Computed values

beta-Mo₂N, dilute Zr_Mo center
functional: r2SCAN meta-GGA
ΔH_sol at saturation: 1.10 eV
volume change: 4.6 Å³ per solute atom